1. Fe2P-type Pt2Ge, ε = +2.25% along [1-100], all other strain components zero: PBEsol mean nearest-neighbour distance 2.488 Å, shortest center-to-vertex distance in the Pt coordination polyhedron 2.438 Å, maximum first-shell Pt–neighbour separation r_max 2.897 Å
2. yttrium niobate (YNbO4) [P2/c, monoclinic], +2% (010) biaxial strain, out-of-plane dimension fixed: PBEsol mean nearest-neighbour distance 1.984 Å, shortest center-to-vertex distance in the Y coordination polyhedron 2.345 Å, maximum first-shell Y–neighbour separation r_max 2.455 Å
3. ordered CdS0.5Se0.25Te0.25 [P3m1, trigonal], shear strain of +3.6% between the [0001] and [1-100] directions: PBEsol mean nearest-neighbour distance 2.576 Å, shortest center-to-vertex distance in the Se coordination polyhedron 2.627 Å, maximum first-shell Se–neighbour separation r_max 2.646 Å
4. Pt2TlS3 [P-3m1, trigonal], +1.5% (0001) biaxial strain, out-of-plane dimension fixed: PBE mean nearest-neighbour distance 2.498 Å, shortest center-to-vertex distance in the S coordination polyhedron 2.366 Å, maximum first-shell S–neighbour separation r_max 2.435 Å
5. Cs2LiAsI6 [P4/mmm], +3% biaxial strain in the (001) plane, other dimensions held: PBEsol mean nearest-neighbour distance 3.093 Å, shortest center-to-vertex distance in the Li coordination polyhedron 2.937 Å, maximum first-shell Li–neighbour separation r_max 3.174 Å
6. BiGa2N3 [P3m1, trigonal], fixed InGa2N3 cell: LDA mean nearest-neighbour distance 1.977 Å, average nearest-neighbor distance at the 4-coordinate Bi site 2.234 Å
7. PbSiCSn [P3m1, trigonal], fixed GeSiCSn cell: PBE mean nearest-neighbour distance 2.094 Å, average nearest-neighbor distance at the 4-coordinate Pb site 2.545 Å
8. Ni3Cu3Sn2 [Pm], +2% uniaxial strain along [100], other dimensions held: r²SCAN mean nearest-neighbour distance 2.585 Å, shortest center-to-vertex distance in the Cu coordination polyhedron 2.540 Å, maximum first-shell Cu–neighbour separation r_max 2.918 Å
9. Ti2NbTa2C5 [R3m, rhombohedral], ε = -2.25% along [0001], all other strain components zero: r²SCAN mean nearest-neighbour distance 2.187 Å, shortest center-to-vertex distance in the C coordination polyhedron 2.168 Å, maximum first-shell C–neighbour separation r_max 2.221 Å
10. magnesium germanium nitride (MgGeN2) [P2_1/c, monoclinic], +2% (010) biaxial strain, out-of-plane dimension fixed: PBEsol mean nearest-neighbour distance 1.937 Å, shortest center-to-vertex distance in the N coordination polyhedron 1.899 Å, maximum first-shell N–neighbour separation r_max 2.171 Å
11. LiAlO2 [C2/m], on the lattice of LiCrO2: PBEsol mean nearest-neighbour distance 1.967 Å, average nearest-neighbor distance at the 6-coordinate Al site 1.938 Å
12. Ba3W2O9 [R-3c], +1.5% shear strain between [1-100] and [0001]: LDA mean nearest-neighbour distance 2.076 Å, shortest center-to-vertex distance in the O coordination polyhedron 1.816 Å, maximum first-shell O–neighbour separation r_max 2.072 Å
13. ZrTiNbN3 [Imm2], -2.4% biaxial strain in the (001) plane, other dimensions held: PBEsol mean nearest-neighbour distance 2.121 Å, shortest center-to-vertex distance in the Ti coordination polyhedron 2.076 Å, maximum first-shell Ti–neighbour separation r_max 2.144 Å
14. FeNi [Pmmn], on the lattice of PdNi: PBEsol mean nearest-neighbour distance 2.550 Å, average nearest-neighbor distance at the 12-coordinate Fe site 2.626 Å
15. GeSi5 [I-4m2], -2.25% biaxial strain in the (001) plane, other dimensions held: PBE mean nearest-neighbour distance 2.347 Å, shortest center-to-vertex distance in the Si coordination polyhedron 2.339 Å, maximum first-shell Si–neighbour separation r_max 2.380 Å
16. KMgP [P4/nmm], -4.5% biaxial strain in the (110) plane, other dimensions held: PBEsol mean nearest-neighbour distance 2.773 Å, shortest center-to-vertex distance in the Mg coordination polyhedron 2.575 Å, maximum first-shell Mg–neighbour separation r_max 2.575 Å
17. TaNbO5 [Cm], +4.5% shear strain between [100] and [010]: r²SCAN mean nearest-neighbour distance 1.873 Å, shortest center-to-vertex distance in the Ta coordination polyhedron 1.845 Å, maximum first-shell Ta–neighbour separation r_max 2.173 Å
18. AuTe2Cl [Cmcm], +1% uniaxial strain along [100], other dimensions held: PBE mean nearest-neighbour distance 2.854 Å, shortest center-to-vertex distance in the Cl coordination polyhedron 3.241 Å, maximum first-shell Cl–neighbour separation r_max 3.674 Å
19. W2SnS5Se, sheet: PBE mean nearest-neighbour distance 2.458 Å, distance between the outermost atomic planes 3.275 Å, a 3.334 Å, lattice constant b 18.08 Å, average nearest-neighbor distance at the 6-coordinate Sn site 2.669 Å
20. TiReS2Se2 [P3m1, trigonal], fixed SnReS2Se2 cell: rev-vdW-DF2 mean nearest-neighbour distance 2.497 Å, average nearest-neighbor distance at the 6-coordinate Ti site 2.540 Å
21. ordered Ta0.5Nb0.5AsSb0.25P0.75 [Cm, monoclinic], -1.5% (010) biaxial strain, out-of-plane dimension fixed: PBEsol mean nearest-neighbour distance 2.538 Å, shortest center-to-vertex distance in the Sb coordination polyhedron 2.479 Å, maximum first-shell Sb–neighbour separation r_max 2.794 Å
22. ordered Hf0.5Ti0.5O2 [P-42_1m, tetragonal], ε = +1% along [100], all other strain components zero: PBE mean nearest-neighbour distance 1.987 Å, shortest center-to-vertex distance in the O coordination polyhedron 1.947 Å, maximum first-shell O–neighbour separation r_max 2.098 Å
23. indium oxide (In2O3) [C2/m, monoclinic]: PBE (remark: doubtful) mean nearest-neighbour distance 2.088 Å, a 13.31 Å, lattice constant b 3.425 Å, unit-cell edge length c 6.548 Å, lattice angle β of the conventional cell 104.5 degrees, In-site bond distance averaged over the first neighbor shell 2.160 Å
24. Ge8SiC [Imm2], +1.12% shear strain between [100] and [010]: PBE mean nearest-neighbour distance 2.360 Å, shortest center-to-vertex distance in the C coordination polyhedron 2.205 Å, maximum first-shell C–neighbour separation r_max 2.205 Å
25. Ca2SnZrO6 [Fm-3m], on the lattice of Pb2SnZrO6: r²SCAN mean nearest-neighbour distance 2.219 Å, average nearest-neighbor distance at the 12-coordinate Ca site 2.910 Å
26. TiTaCu6 [Pmm2, orthorhombic], shear strain of +1.2% between the [100] and [001] directions: r²SCAN mean nearest-neighbour distance 2.524 Å, shortest center-to-vertex distance in the Ti coordination polyhedron 2.565 Å, maximum first-shell Ti–neighbour separation r_max 2.753 Å
27. beta-molybdenum ditelluride, -2.4% (001) biaxial strain, out-of-plane dimension fixed: PBE+D3(BJ) mean nearest-neighbour distance 2.714 Å, shortest center-to-vertex distance in the Te coordination polyhedron 2.691 Å, maximum first-shell Te–neighbour separation r_max 2.764 Å
28. CdIn2GeO6 [P-6m2, hexagonal], fixed CuIn2GeO6 cell: r²SCAN mean nearest-neighbour distance 1.942 Å, average nearest-neighbor distance at the 5-coordinate Cd site 2.087 Å
29. lanthanum diiodide (LaI2), sheet, +1.6% equibiaxial in-plane strain: PBEsol mean nearest-neighbour distance 3.344 Å, distance between the outermost atomic planes 3.699 Å, shortest center-to-vertex distance in the I coordination polyhedron 3.344 Å, maximum first-shell I–neighbour separation r_max 3.940 Å
30. vacancy-ordered double perovskite Cs2SnCl6 [Fm-3m], +2.4% uniaxial strain along [001], other dimensions held: PBEsol mean nearest-neighbour distance 2.721 Å, shortest center-to-vertex distance in the Cl coordination polyhedron 2.449 Å, maximum first-shell Cl–neighbour separation r_max 2.458 Å
31. ordered WS1.25Se0.75 [P3m1, trigonal], -3% (0001) biaxial strain, out-of-plane dimension fixed: PBE+D3(BJ) mean nearest-neighbour distance 2.422 Å, shortest center-to-vertex distance in the Se coordination polyhedron 2.511 Å, maximum first-shell Se–neighbour separation r_max 2.512 Å
32. RuWO5 [Amm2], +3.38% shear strain between [010] and [001]: PBEsol mean nearest-neighbour distance 1.878 Å, shortest center-to-vertex distance in the Ru coordination polyhedron 1.869 Å, maximum first-shell Ru–neighbour separation r_max 2.102 Å